Calculated properties

| Compound | Space group | System | Functional | Least direct gap by G0W0 from r2SCAN [eV] | Excess of the least direct gap over the band gap by G0W0 from r2SCAN [eV] |
|---|---|---|---|---|---|
| ZnAlPS | R3m | start: r²SCAN | G0W0 from r²SCAN | 3.47 | 0.07 |